Simulation summary

* TaAgCu2SSe3 (space group No. 8): r2SCAN meta-GGA electron effective mass 1.08 m₀
* ordered SnSe0.25Te0.75 (space group No. 13), point defect Sb_Se, sublattice concentration 1/4: TM (remark: doubtful: it includes the strain energy of another functional's geometry) ΔE_sub 0.89 eV